Simulation summary

Crystal, Symmetry, System, Theory, Remark, Result
Ga7AlAs8, F-43m, "P on As's site, an ordered alloy, on the 16e site with 1 Al + 3 Ga neighbours at a mean 2.45 Å", r2SCAN, -, "net atomic charge of P from Bader analysis, defect charge state 0 -1.23 e"
magnesium aluminium oxide spinel, #227, P_i, r2SCAN, the guest may have taken a host atom's site; this charge state isn't settled, "net atomic charge of P from Bader analysis, defect charge state +5 3.87 e; net atomic charge of P from Bader analysis, defect charge state -3 -2.32 e"